{"formula": "BaSrZnP2", "sg": "Cmc21", "xc": "HSE06", "ΔH_f [eV/atom]": -1.1}
{"formula": "AgGa3", "sg": "P4/mmm", "xc": "HSE06", "remark": "doubtful: it includes the strain energy of another functional's geometry", "ΔH_f [eV/atom]": 0.1}
{"formula": "kesterite BeCu2SnSe4", "xc": "r²SCAN+SOC", "ΔH_f [eV/atom]": -0.5}
{"formula": "RbBa2TlI6", "sg": "R3", "xc": "HSE06", "ΔH_f [eV/atom]": -1.8}
{"formula": "SrHfPd2Al", "sg": "I-4m2", "xc": "PBEsol", "ΔH_f [eV/atom]": -0.6}
{"formula": "BaNa2HfSe3S", "sg": "Cm", "xc": "r2SCAN", "ΔH_f [eV/atom]": -1.7}
{"formula": "Mo2SnN", "sg": "P63/mmc", "xc": "HSE06", "ΔH_f [eV/atom]": 0.0}
{"formula": "Mg2Zn4SSe2Te3", "sg": "Pm", "xc": "PBEsol+D3(BJ)", "remark": "doubtful: it includes the strain energy of another functional's geometry", "ΔH_f [eV/atom]": -0.6}
{"formula": "Y2NS", "sg": "P63/mmc", "xc": "r2SCAN", "ΔH_f [eV/atom]": -2.1}
{"formula": "Ca2CdO3", "sg": "Immm", "xc": "r2SCAN", "ΔH_f [eV/atom]": -2.3}
{"formula": "TaSi2C3", "sg": "P3m1", "xc": "PET-OMat-S (machine-learned potential)", "ΔH_f [eV/atom]": 0.0}
{"formula": "Nb6IrPd", "sg": "I4/mmm", "xc": "rVV10", "ΔH_f [eV/atom]": -0.2}
{"formula": "PtAl4Si", "sg": "R-3m", "xc": "r2SCAN", "ΔH_f [eV/atom]": -0.5}
{"formula": "TeAsCl", "sg": "P3m1", "xc": "LDA", "ΔH_f [eV/atom]": -0.4}
{"formula": "Ag2GaAlO4", "sg": "P-3m1", "xc": "LDA", "remark": "doubtful: it includes the strain energy of another functional's geometry", "ΔH_f [eV/atom]": -1.9}
{"formula": "CdHg2ZnTe4", "sg": "Pm", "xc": "AM05", "remark": "doubtful: it includes the strain energy of another functional's geometry", "ΔH_f [eV/atom]": -0.3}
{"formula": "PbMg4SeTe4", "sg": "I4/mmm", "xc": "PET-MAD-S 1.6 (machine-learned potential)", "ΔH_f [eV/atom]": -0.9}
{"formula": "Cu2Ga2Se3S", "sg": "C2", "xc": "r²SCAN+D3(BJ)-ATM", "ΔH_f [eV/atom]": -0.6}
{"formula": "AlGa3CO4", "sg": "Cc", "xc": "LDA", "ΔH_f [eV/atom]": -1.7}
{"formula": "Ti6Se5O", "sg": "P-62m", "xc": "BEEF-vdW", "ΔH_f [eV/atom]": -1.1}
{"formula": "Sb2Ga3BP6", "sg": "Pmm2", "xc": "HSE06", "remark": "doubtful: it includes the strain energy of another functional's geometry", "ΔH_f [eV/atom]": 0.0}
{"formula": "TaV2MoO6", "sg": "R3", "xc": "r2SCAN", "remark": "doubtful", "ΔH_f [eV/atom]": -2.5}
{"formula": "Ti2Mo2C3N", "sg": "Cmmm", "xc": "PBEsol", "ΔH_f [eV/atom]": -0.7}
{"formula": "BaCaAu2AsP", "sg": "C2/m", "xc": "vdW-DF-C09", "remark": "doubtful: it includes the strain energy of another functional's geometry", "ΔH_f [eV/atom]": -0.9}